Simulation summary

| crystal | space group | system | theory | result |
|---|---|---|---|---|
| Fe2Pd6Ag | - | (001) film, about 8 Å thick (on the ordered crystal's own axes), with Mn for the outermost Fe | HSE12s | density of states within about 0.2 eV of the Fermi energy 0.301 states/eV per atom; spin polarization near the Fermi level -33.45 %; largest local spin magnetic moment μ<sub>spin</sub> 4.589 μ_B |
| (1 1 0)-oriented NbTa<sub>2</sub>TiC<sub>4</sub> surface | P4mm, no. 99 | slab thickness = 4.4 Å | BEEF-vdW | density of states within about 0.2 eV of the Fermi energy 0.401 states/eV per atom |